DFT results

Q: What does r2SCAN+rVV10 give for the (101̄4) surface of PtTiS₄ (space group No. 164)?
A: The γ_surf is 0.8 J m⁻².

Task: estimate the HSE06+D3 result for Tl₂WOS₃ (space group No. 62).
Answer: net spin moment 0.0 Bohr magnetons per atom

Q: What does DFT (r2SCAN) give for ZrSiSe (space group No. 139)?
A: The net spin moment is 0.0 Bohr magnetons per atom.

Task: estimate the DFT (r2SCAN) result for Rb₃Ac₂AuS₄ (space group No. 11).
Answer: net spin moment 0.0 Bohr magnetons per atom

Task: estimate the hybrid DFT (HSE06) result for BiMg8RhSn14O40 (space group P1).
Answer: calculated bandgap 1.6 eV

Task: estimate the DFT (r2SCAN) result for the (0001) surface of CuZr₈N₈S₅ (space group No. 156).
Answer: meta-GGA (r2SCAN) adsorption energy for *H -1.26 eV

Task: estimate the DFT (r2SCAN) result for the (001) surface of Hf₂NiRuSb₂ (space group No. 122) (spin-restricted) (remark: may be polar).
Answer: γ_surf 1.9 J m⁻²

Task: estimate the DFT (r2SCAN) result for 2H-CuScO₂ (space group No. 194).
Answer: formation energy from the elements -2.6 eV/atom

Task: estimate the DFT (r2SCAN) result for AgCu₂SbSe₄ (space group No. 121).
Answer: G 19 GPa and Young modulus 51 GPa

Q: What does DFT (PBEsol) give for the (111) surface of Ni₉As₈ (space group No. 225) (spin-restricted)?
A: The WF is 4.5 eV.

Task: estimate the HSE06 with spin-orbit coupling result for ScAlO₃ (space group No. 161).
Answer: difference between the direct and fundamental band gaps (HSE06+SOC) 0.15 eV and HSE06 band gap reduction due to spin-orbit coupling 0.00 eV

Task: estimate the DFT (r2SCAN) result for ZnHfN₂ (space group No. 6).
Answer: theoretical density 9.02 g/cc, energy above the lowest-energy combination of other phases 40 meV per atom and E_coh 5.49 eV/atom

Task: estimate the HSE06 (on a learned potential's structures, which DFT didn't relax again where its forces were small, with any size correction from that potential's own relaxations, and in HSE06's lattice) result for trirutile ZnTa₂O₆ (remark: here with no correction for the supercell's size).
Answer: O vacancy migration barrier along the lowest-energy path (HSE06) 0.87 eV

Q: What does hybrid DFT (HSE06) give for BaCuSeF (space group No. 129)?
A: The net spin moment is 0.0 Bohr magnetons per atom.

Q: What does DFT (r2SCAN) give for a neutral missing Te atom in CaAl₂Te₄ (space group No. 97)?
A: The ΔM_tot per vacancy is 0.00 Bohr magnetons.

Task: estimate the hybrid DFT (HSE06) result for TlAsS₂ (space group No. 148).
Answer: calculated min. direct gap 2.51 eV, calculated SOC-corrected band gap 2.23 eV, theoretical density 4.62 g/cc and energy above the lowest-energy combination of other phases 27 meV per atom
When TlAsS2 (lorandite, P21/c) is measured, the band gap is 1.8 eV and the density is 5.5 g/cm³.